DFT results

w-AlN with a 180° domain wall on (213̄0) (IDB* with kinks 2.5 u.c. apart, migration step = shift of the existing kinks) was studied in r2SCAN+rVV10, where its mean Al bond length in the bulk-like region of a domain equals 1.889 angstrom, its average length of the bonds formed by Al at the domain boundary equals 1.883 angstrom and its average bond distance around Al in the transition state of domain-wall migration equals 1.879 angstrom.
Within r2SCAN+rVV10, rutile-phase TiO₂ containing 2 Al in place of Ti and 1 vacant O site per 16 formula units (film orientation: (101), biaxial strain: -2%, space group: P1, configuration: lowest in energy found) (remark: not checked against measurements; the rutile cell can't hold a distortion that may lower it; for one orientation of the dopants) is found to have an avg. bond distance for Al of 1.887 angstrom, a shortest Al bond length of 1.849 angstrom, an effective number of nearest neighbors around Al of 6, a maximum atomic displacement of Al relative to its ideal position of 0.07 angstrom, an avg. bond distance for Ti of 1.925 angstrom and a shortest Ti bond length of 1.754 angstrom.
Within r2SCAN+rVV10, a SrTiO₃-based perovskite alloy with 1 La on the Sr sublattice and 1 Al on the Ti sublattice per 4 formula units ((001) epilayer commensurately strained on SrMoO₃, most stable atomic arrangement identified, sp. gr. P1) (remark: not checked against measurements; for one orientation of the dopants) is found to have an avg. bond distance for Al of 1.943 angstrom, a shortest Al bond length of 1.892 angstrom, an effective number of nearest neighbors around Al of 5.9, a maximum atomic displacement of Al relative to its ideal position of 0.04 angstrom and a maximum atomic displacement of O relative to its ideal position of 0.24 angstrom.